Computed values

Compound, Space group, System, Functional, Remark, Result
FrKBrCl, "P2/m, no. 10", -, PBEsol, -, polycrystalline transverse sound velocity 1.311 km s⁻¹; Debye temperature (elastic) 128.1 K
Sr5S4Se, C2/m, -, PET-OMat-S (machine-learned potential), -, arithmetic mean of the Voigt and Reuss shear moduli 30.79 GPa; Young's modulus (Voigt–Reuss–Hill average) 75.06 GPa; Voigt-Reuss-Hill Poisson ratio ν_VRH 0.219; longitudinal sound speed in the polycrystalline material 4.774 km s⁻¹; polycrystalline transverse sound velocity 2.863 km s⁻¹; Debye temperature (elastic) 308.6 K
Cu2MgO4, I41/amd, -, B3LYP+SOC, -, calculated lowest direct band-gap energy E_dir 2.963 eV
CaAg2SiSTe3, "Cm, no. 8", -, r²SCAN+rVV10, -, mh* (harmonic average over directions) 0.483 m_e
AlZr3Ti2, P4/mmm, -, r2SCAN, -, E_form -0.10 eV per atom
TiAuZn2, Fm-3m, -, MACE-MPA-0 (machine-learned potential), -, atomic volume 15.4 A^3/atom
MoWAl4, Cmmm, -, r2SCAN, -, lowest q = 0 optical phonon frequency ν_opt (minus sign if imaginary) -156.0 cm⁻¹
BaZnInSn, "R3m, no. 160", -, r2SCAN, -, e-ph resistivity at 300 K (I ∥ ab) 51.95 uOhm cm; 300 K lattice-scattering resistivity along c 77.03 uOhm cm; electron-phonon coupling constant λ 0.602; electron mean free path λ (300 K) 4.486 nm
Mg4SeTe3, R3m, "-2.4% biaxial strain in the (0001) plane, other dimensions held", TASK, -, calculated lowest direct band-gap energy E_dir 4.166 eV
ordered AlP0.6Sb0.4, "R3m, no. 160", -, PBEsol, without LO-TO splitting, highest optical phonon frequency at Γ 441 cm⁻¹
Sr4AsBiO, "I4mm, no. 107", keeping the Sr4PBiO lattice, DD-r²SCANH, -, calculated lowest direct band-gap energy E_dir 2.131 eV
ordered Cd0.4Zn0.6S0.8Se0.2, "R3m, no. 160", -, optB88-vdW, -, calculated lowest direct band-gap energy E_dir 1.209 eV